Calculations on HfZrRh2P2 (space group R3m) with HSEsol yield a theoretical VBM–CBM gap of 1.8 eV.

With GGA-PBEsol, we obtain for Zr₄NiGa (space group I422) a ρ0λ within the basal plane of 20.10 10⁻¹⁶ Ω m², a ρ0 × λ (∥ c) of 12.39 10⁻¹⁶ Ω m², a Voigt-Reuss-Hill Poisson ratio ν_VRH of 0.407, a longitudinal wave velocity of the polycrystalline aggregate of 4.585 km s⁻¹, a S-wave velocity of the polycrystalline material of 1.817 km s⁻¹ and a ΘD (elastic) of 231.1 K.